Compound, Space group, Theory, Cell volume per atom [Å³ per atom]
KSrI3, "P4/mbm, #127", PBE, 49.8